DFT results

[r²SCAN] AlSr3O4H (space group I4/mcm, No. 140), neutral Sr monovacancy (V_{Sr}) (10-fold site), 36-atom cell: mean outward shift of the defect site's first shell of neighbours = 0.199 Å, largest shift of a host atom = 0.224 Å
[LDA] Rh2Mg2Sr (space group I4/mmm, No. 139), neutral H interstitial (H_{i}), 25-atom cell, from the pure elements (remark: doubtful: it includes the strain energy of another functional's geometry): formation energy = -0.9 eV
[HSE] lanthanum niobate (LaNbO4) (space group P2/c, No. 13), (010) slab, 5.7 Å film: mean distance to the nearest neighbour = 1.914 Å, distance between the film's outermost nuclei = 4.732 Å, shortest distance between two atoms = 1.809 Å
[GGA-PBEsol] Zr2TaC2N (space group P3m1): density of states within about 0.2 eV of the Fermi level = 0.301 states/eV per atom, shear modulus (Hill average) = 182.6 GPa, Young's modulus (Hill average) = 447.9 GPa, elastic constant C11 = 507.1 GPa, elastic constant C12 = 142.0 GPa, elastic constant C13 = 170.8 GPa
[HSE] Mg3Y3IrPt2 (space group P-62m), (10-10) surface, 12.6 Å film (remark: doubtful: it includes the strain energy of another functional's geometry): surface energy = 1.2 J/m²
[r²SCAN] GaAl3P4S12Se4 (space group P1, No. 1): mean electron effective mass = 0.83 electron masses
[GGA-PBEsol] Y2Sc2InN5 (space group C2): volume = 13 Å³ per atom
[HSE] YCaTeSe (space group R3m, No. 160): calculated band gap = 0.0 eV
[r²SCAN] BiZrHf (010) (space group Pnma, No. 62), 7.8 Å film: surface energy = 1.5 J/m²
[r²SCAN] GaAl3Mg2O8 (space group Cm, No. 8): density = 4.040 g/cm³, mean distance to the nearest neighbour = 1.869 Å, lattice constant a = 9.971 Å, lattice constant b = 5.730 Å, lattice constant c = 5.753 Å, β of the conventional cell = 125.1 °
[HSE] Cr2Y2CSi2 (space group C2/m, No. 12): calculated band gap = 0.0 eV
[r²SCAN] Hf2TiAl3 (space group P63/mmc), (10-10) surface, 13.9 Å film: surface energy = 1.8 J/m²